At the HSE06 (partly with r²SCAN force constants) + T-matrix and Boltzmann transport level, an As dopant on an O site in bromellite (BeO) (charge state q = 0, spin S = 1/2, defect density 1×10²⁰ cm⁻³) (remark: the same calculation in r2SCAN missed its lab check; leaves out scattering by the defect's spin or reorientation; from a small supercell, whose images affect the defect strongly) shows a κ_L (⊥ c, 300 K) of 124 W m⁻¹ K⁻¹ and a lattice thermal conductivity along the c axis at room temperature of 135 W m⁻¹ K⁻¹.
According to PBEsol (partly with r²SCAN force constants) + T-matrix and Boltzmann transport, Zn in an interstitial position in zincblende InAs (defect charge +2, carrier-phonon scattering not included) (remark: the same calculation in r2SCAN missed its lab check on dopants that give free carriers; the defect's scattering is probably a little low; the host's gap nearly or wholly closes in this functional) has a k_L (300 K, defect conc. 1e17 cm⁻³) of 20.8 W m⁻¹ K⁻¹, a phonon thermal conductivity at room temperature and a defect density of 1 × 10¹⁸ cm⁻³ of 20.6 W m⁻¹ K⁻¹, a phononic thermal conductivity at room temperature with 1 × 10¹⁹ defects per cubic centimetre of 18.7 W m⁻¹ K⁻¹, a 300 K lattice thermal conductivity at a defect density of 1E20 cm-3 of 12.6 W m⁻¹ K⁻¹ and a κ_L at room temperature with 1 × 10²¹ defects/cm³ of 6.24 W m⁻¹ K⁻¹.
At the r²SCAN + T-matrix and Boltzmann transport level, an As dopant on an O site in rutile SnO2 (P42/mnm) (charge state +5, off-site As (interstitial–vacancy-like), free-carrier scattering neglected, defect concentration 1×10²⁰ cm⁻³, directionally averaged) (remark: this method missed its lab check on dopants that give free carriers; the defect's scattering is probably a little low; its structure depends on the supercell's size) shows a lattice thermal conductivity at room temperature with a boundary scattering length of 20 nm of 7.10 W m⁻¹ K⁻¹, a lattice thermal conductivity at room temperature with a boundary scattering length of 100 nm of 10.2 W m⁻¹ K⁻¹ and a lattice thermal conductivity at room temperature with a boundary scattering length of 1000 nm of 14.2 W m⁻¹ K⁻¹.
According to HSE06 (partly with r²SCAN force constants) + T-matrix and Boltzmann transport, a Mg dopant on a C site in β-SiC (q = +1, S = 1/2, Mg displaced into an interstitial-vacancy-like configuration, defect density 1e20 cm⁻³, without electron-phonon scattering) (remark: the same calculation in r2SCAN missed its lab check on dopants that give free carriers; the defect's scattering is probably a little low; leaves out scattering by the defect's spin or reorientation; may not be converged in the phonon mesh; rough, as its electronic state depends on the k-points) has a lattice thermal conductivity at room temperature with a boundary scattering length of 20 nm of 25.2 W m⁻¹ K⁻¹, a lattice thermal conductivity at room temperature with a boundary scattering length of 100 nm of 46.0 W m⁻¹ K⁻¹ and a lattice thermal conductivity at room temperature with a boundary scattering length of 1000 nm of 67.1 W m⁻¹ K⁻¹.
According to PBEsol (partly with r²SCAN force constants) + T-matrix and Boltzmann transport, interstitial P in cubic BAs (F-43m) (charge +1, no free-carrier scattering) (remark: the same calculation in r2SCAN missed its lab check on dopants that give free carriers; rough, as it's largely extrapolated to long waves; from a small supercell, whose images affect the defect strongly) has a κ_L at room temperature with 1 × 10²¹ defects/cm³ of 17.1 W m⁻¹ K⁻¹.
At the r²SCAN + T-matrix and Boltzmann transport level, Si in an interstitial position in wurtzite GaN (direction-averaged, q = +2, n_def = 1e20 cm⁻³, carrier-phonon scattering not included) (remark: this method missed its lab check on dopants that give free carriers; the defect's scattering is probably a little low; its structure depends on the supercell's size) shows a lattice thermal conductivity at room temperature with a boundary scattering length of 20 nm of 13.9 W m⁻¹ K⁻¹, a lattice thermal conductivity at room temperature with a boundary scattering length of 100 nm of 27.2 W m⁻¹ K⁻¹ and a lattice thermal conductivity at room temperature with a boundary scattering length of 1000 nm of 51.8 W m⁻¹ K⁻¹.
At the r²SCAN + T-matrix and Boltzmann transport level, As on Si's site in β-Si3N4 (P63/m) (charge -3, As relaxed off the site, like an interstitial beside a vacancy, no free-carrier scattering, 1e20 defects/cm³, averaged over directions) (remark: this method missed its lab check on dopants that give free carriers; this method makes the pure crystal's conductivity far too high) shows a κ_lat at room temperature with the defects modeled as pure mass disorder of 120 W m⁻¹ K⁻¹.
According to HSE06 (partly with r²SCAN force constants) + T-matrix and Boltzmann transport, a Ba dopant on a Ga site in β-Ga2O3 (1 × 10²⁰ defects per cm³ on tetrahedral gallium sites, each of charge -1, excluding scattering by free electrons and holes, mean over crystal directions) (remark: the same calculation in r2SCAN missed its lab check on dopants that give free carriers; the defect's scattering is probably a little low) has a phonon thermal conductivity at room temperature with defect-induced force-constant changes but no mass difference of 10.2 W m⁻¹ K⁻¹.
At the PBEsol (partly with r²SCAN force constants) + T-matrix and Boltzmann transport level, Mn on Zn's site in wurtzite ZnO (P63mc) (neutral, 5 unpaired electrons, averaged over directions) (remark: the same calculation in r2SCAN missed its lab check; leaves out scattering by the defect's spin or reorientation) shows a k_L (300 K, defect conc. 1e17 cm⁻³) of 46.4 W m⁻¹ K⁻¹, a phonon thermal conductivity at room temperature and a defect density of 1 × 10¹⁸ cm⁻³ of 46.3 W m⁻¹ K⁻¹, a phononic thermal conductivity at room temperature with 1 × 10¹⁹ defects per cubic centimetre of 45.9 W m⁻¹ K⁻¹, a 300 K lattice thermal conductivity at a defect density of 1E20 cm-3 of 42.0 W m⁻¹ K⁻¹ and a κ_L at room temperature with 1 × 10²¹ defects/cm³ of 27.9 W m⁻¹ K⁻¹.
At the r²SCAN + T-matrix and Boltzmann transport level, a B dopant on a Zn site in ZnInGaO4 (R3m) (modeled as ordered, q = +1 defects at 1E20/cm³, no phonon scattering by electrons or holes) (remark: this method missed its lab check on dopants that give free carriers; the defect's scattering is probably a little low; the real, disordered material conducts heat much less well) shows a lattice thermal conductivity along the c axis at room temperature of 14.5 W m⁻¹ K⁻¹.
According to HSE06 (partly with r²SCAN force constants) + T-matrix and Boltzmann transport, an As dopant on an O site in monoclinic HfO2 (O site with CN = 3, charge q = +1, As off-site after optimization, akin to a close interstitial–vacancy pair, carrier scattering excluded, defect conc. 1E20/cm³, directional avg.) (remark: the same calculation in r2SCAN missed its lab check on dopants that give free carriers; the defect's scattering is probably a little low; the host's anharmonic force constants fit less well than usual) has a phonon thermal conductivity at room temperature with defect-induced force-constant changes but no mass difference of 9.65 W m⁻¹ K⁻¹.
At the PBEsol (partly with r²SCAN force constants) + T-matrix and Boltzmann transport level, a Sb dopant on a Te site in ZnTe (F-43m) (-1 charge state, 1 × 10²⁰ defects per cm³, excluding phonon scattering by free carriers) (remark: the same calculation in r2SCAN missed its lab check on dopants that give free carriers; the defect's scattering is probably a little low; the change in the bonds probably reaches beyond the atoms calculated) shows a lattice thermal conductivity at room temperature with a boundary scattering length of 20 nm of 2.76 W m⁻¹ K⁻¹, a lattice thermal conductivity at room temperature with a boundary scattering length of 100 nm of 5.96 W m⁻¹ K⁻¹ and a lattice thermal conductivity at room temperature with a boundary scattering length of 1000 nm of 12.7 W m⁻¹ K⁻¹.